Calculated properties

The reaction Si-O + H2O → Si-OH + H-O of one molecule with one Si-O bond in glassy SiO2 of low density (at one 1.63 Å bond picked as typical, with the attacked Si bonded to 4 O, and the leaving O to 2 Si at an angle of 127° to the bond, at the transition state) was studied in r²SCAN+rVV10 (remark: the glass is a bond-switching model), where its Bader charge on Si at the site of attack equals 3.26 e, its q_Bader(leaving O) equals -1.54 e, its Bader charge of the oxygen from the molecule equals -1.42 e and its Bader charge on the transferred H atom equals 0.68 e.
The reaction Si-N + HF → Si-F + H-N of one molecule with one Si-N bond in SiBCN glass (H atomic fraction 8%, model stoichiometry Si28B24N54C8H10) (at one 1.86 Å bond picked for a low transition state, with the attacked Si bonded to 3 N and 1 C, and the leaving N to 3 Si at angles of 107° and 119° to the bond, with the molecule beside it, before it reacts) was studied in r²SCAN+rVV10 (remark: the glass is a bond-switching model), where its Bader charge on Si at the site of attack equals 2.88 e, its q_Bader(leaving N) equals -2.20 e, its Bader charge of the fluorine from the molecule equals -0.82 e and its Bader charge on the transferred H atom equals 0.70 e.